Calculated properties

When an O atom (bonded to 2 Ga and 1 Zn at 1.81 to 1.94 Å) in amorphous InGaZnO4 cooled from the melt at 270 K/ps (defect-free, quenched sample 6) is calculated with r2SCAN (remark: such values missed their lab check; a learned potential made the glass), the ¹⁷O quadrupole coupling constant (C_Q) is 4.17 MHz and the η (EFG) is 0.56.